DFT results

1. dimerized Ge(100) (2×1) with a monolayer of H, one on each dimer atom, surface Ge atom (bonded to 3 Ge, and to Ta of the adsorbate; 0.3 Å above the adsorbate-free surface's top heavy atom) beside the adsorbed product of the step Ge-H* + Ta(NMe2)5 → Ge-Ta(NMe2)4* + HNMe2, surface coverage 0.78 nm⁻²: PBEsol ΔSCF on r²SCAN+rVV10 geometries (remark: its lab check passed, but had no case like this; a 3p hole stands in for the 3d one; the product may have lower forms) Ge 3d5/2 core-level binding energy (CLBE, from the surface's pre-adsorption vacuum level, aligned to one measured peak) 33.31 eV, ΔE_B(Ge 3d5/2) relative to the substrate line -0.39 eV